[ωB97M-V//PBE0-D3(BJ)] gaseous IrCp(CO)(OH2): ground-state spin multiplicity = 1
[rev-vdW-DF2] SiH4(ads) → SiH3(ads) + H(ads) on Mo(110) at a (CH3)3CN precoverage of 2.9 nm⁻², simulation cell of 1.75 nm² in the surface plane (remark: not checked against measurements; it may split as it lands; an adsorbed state may be short-lived): ΔE_r (each adsorbed species calculated separately) = -0.41 eV
[hybrid DFT (HSE06)] InGaZnO4 (P2/m), interstitial O next to interstitial O, with its cations ordered, in its lowest form at each charge (remark: the pair may not be bound; not checked against measurements): ΔE^f (q = 0, hydrostatic, ΔV/V_0 = -1.5%) = 311 meV, ΔE^f (q = 0, hydrostatic, ΔV/V_0 = +1.5%) = -305 meV, change in defect formation energy at -2% biaxial strain in the (001) plane for charge state 0 = 602 meV, change in defect formation energy at +2% biaxial strain in the (001) plane for charge state 0 = -543 meV, strain-induced shift in formation energy for charge state q = 0, uniaxial stress along [100], ε = -1% = 58 meV, strain-induced shift in formation energy for charge state q = 0, uniaxial stress along [100], ε = +1% = -59 meV
[HSE06 on r2SCAN geometries] a-InGaZnO (In:Ga:Zn = 2:1:1), O atom (bonded to 1 In, 1 Ga and 2 Zn at 1.92 to 2.11 Å), undefected host, quenched structure no. 1 (remark: such values missed their lab check; a learned potential made the glass): NQCC C_Q for ¹⁷O = 3.04 MHz
[PBEsol ΔSCF on HSE06 geometries] SiO2 layer on the (110) surface of silicon, Si atom (bonded to 1 O at 1.68 Å and 3 Si at 2.30 to 2.33 Å; 3.9 Å from the defect's centre; 1.1 Å into the Si from the interface) at a Si vacancy (charge -1; spin moment 1 μB; 1.0 Å into the Si from the interface) in a stack (remark: atoms' shifts narrowly missed their lab check; one small model of the interface; the frozen core made Si's shifts 12% too large in test molecules): initial-state term of ΔE_B(Si 2p) relative to the same atom in the defect-free model = -0.43 eV, final-state contribution to the Si 2p core-level shift relative to the same atom without the defect = -0.02 eV
[HISS] N on O's site in amorphous In-Ga-Zn oxide (In:Ga:Zn = 10:1:1), mean over sites, Fermi level at the conduction band minimum, against ½N2 and ½O2 (remark: a learned potential made the glass; not checked against measurements, and a related check on crystals missed): E_form, charge state +1 = 5.71 eV, E_form, charge state -1 = 4.11 eV
[CCSD(T)//ωB97X-D3(BJ)] ionizing electron–molecule collision e + Si(SiCl3) → SiCl3 + Si⁺ + 2e in the gas phase (remark: not checked against measurements): thermodynamic energy threshold E_thr at 0 K = 10.80 eV
[transition-state theory on HSE06-D3(BJ)//r2SCAN+rVV10] non-crystalline TiO2 with 4.1 surface OH groups per square nanometer, reaction O-H* + Ru(C6H6)(chd) → O-Ru(chd)(C6H6·H)* (Ru(C6H6)(chd) = (benzene)(1,3-cyclohexadiene)ruthenium), at a gas pressure of 10 Pa, in a 1.46 nm² simulation cell (remark: r2SCAN+rVV10 missed its lab check on sticking probabilities; a lower path may exist; one patch of a glass that a learned potential made; with estimated vibrations): log10 of the surface reaction rate constant relative to the adsorbed state, k in s⁻¹, T = 250 °C = -1.7
[DFT (LDA)] HfO2 (Pca2₁) doped with Si at 6.25% of the cation sublattice, relaxed lattice parameters and positions (zero stress), one Hf30Si2O64 SQS, no configurational averaging: one third of the trace of the static dielectric tensor at fixed strain = 23.8, clamped static relative permittivity along a (long axis) = 19.0, static dielectric constant along b at fixed strain = 26.9, polar-axis (c) static dielectric constant, strain-clamped = 25.4
[r2SCAN-D4//ωB97X-D3(BJ)] the gas-phase dissociative ionization e⁻ + AlH(NEtMe2) → Al(NEtMe2) + H⁺ + 2 e⁻ (remark: not checked against measurements): thermodynamic energy threshold E_thr at 0 K = 16.60 eV
[CCSD(T)//PBE0-D3(BJ)] gas-phase reaction Al(OiPr)3 → AlH(OiPr)2 + Me2CO (remark: not checked against measurements; the saddle lies below the separated products): ΔH^‡(298 K), single step = 152.3 kJ mol⁻¹
[optB88-vdW//rev-vdW-DF2] CCHCHC(C)CCHO adsorbate on Ru(0001) (remark: the same calculation in rev-vdW-DF2 missed its lab check): formation energy referenced to gas-phase CH4, H2O and H2 = 7.56 eV